{"compound": "wet-etch step in which aqueous F⁻ together with NH4⁺ breaks the Si-O bond of Si(OH)F2-OSi(OH)3 (cluster model for SiO2)", "system": "with 3 extra water molecules treated explicitly, 1 mol L⁻¹ preassembled etchant, via an associative pathway", "method": "B3LYP-D4/C-PCM", "remark": "this method missed its lab check", "free energy rise between the two structures that determine the ωB97M-V barrier (25 °C) [kJ/mol]": 70.4}
{"compound": "Al3Sc", "space_group": "Pm-3m", "system": "unsupported (111) film with a thickness of 0.71 nm, made, 3 atomic planes, ordered array of 3.5 N adatoms per nm² on the upper surface, at 300 K, current flow in the [10-1] direction", "method": "RPBE on rescaled r²SCAN geometries", "remark": "not checked against measurements; for the clean film: very sensitive to the Fermi level", "ballistic conductance relative to the clean film along the same crystal direction": 1.35}